Simulation summary

* adsorbed SiH₃Cl on amorphous SiO₂ at an OH coverage of 4.1 groups per nm², coverage 0.69 per nm², intact: HSE06-D3//r2SCAN+rVV10 (remark: the same calculation in r2SCAN+rVV10 missed its lab check; one small patch, and a learned potential made the glass; the surface is metastable, as it has a lower form) adsorbate binding energy E_b (more negative = stronger binding) -0.64 eV
* SiHMe3 adsorbed on Si(100)-(2×1), with one F on each dimer atom, coverage 0.85 per nm², intact: ωB97M-V//r2SCAN+rVV10 (remark: not checked against measurements; at best metastable, as a reacted form is lower in r2SCAN+rVV10) adsorbate binding energy E_b (more negative = stronger binding) -0.49 eV